First-principles data

Within PBE, a (101̄0) thin film of Pd (≈14-Å-thick layer) is found to have a D(E) averaged from about 0.2 eV below to about 0.2 eV above E_F of 2.131 states/eV per atom. Within PBE+D3(BJ), a neutral W vacancy in NbWS3Se [P3m1] (24-atom cell) is found to have an average displacement of first-nearest-neighbor atoms away from the defect site of 0.009 Å and a max. displacement of host atoms of 0.128 Å. The O_F defect in As1 Ba1 F1 Zn1 [P4/nmm] (25% O doping) was studied in PBEsol, where its lattice constant a equals 4.173 Å, its unit cell dimension c equals 9.784 Å, its doped-site bond distance d_avg, averaged over the 4 nearest neighbours equals 2.479 Å and its volumetric strain based on volume per atom equals 2.338 %. The (100) surface plane of O6 Pb1 Sr1 Ti1 Zr1 [I4̄] (11.4 Å slab) was studied in PBE, where its computed E_g (direct) equals 2.592 eV. Experiment gives AlP (F-43m) a formation enthalpy of -164.5 kJ/mol (298 K, relative to white phosphorus). Within PBEsol, zinc-blende AlP [F4̄3m] (remark: doubtful: it includes the strain energy of another functional's geometry) is found to have a formation energy from the elements of -0.6 eV per atom. Al2 Cu2 Ga1 [P3m1] was studied in PET-OMat-S (machine-learned potential), where its volume per atom equals 15 Å3/atom. Within PBE, Ta substituting for Nb in a sheet of NbWS4 (1 in 6) is found to have a D(E) averaged from about 0.4 eV below to about 0.4 eV above E_F of 0.425 states/eV per atom. The (0001) surface plane of Ca1 Mg2 Sb2 [P3̄m1] (15.2 Å slab) was studied in RPBE, where its EA equals 2.7 eV.